Calculated properties

crystal	space group	functional	remark	energy relative to the composition-weighted average of BaAuO2 and BaAgO2 in their C2/m forms [meV/atom]
AuAgBa2O4	C2/m	hybrid DFT (HSE06)	doubtful: the cell and its end members may not have kept one structure	50.00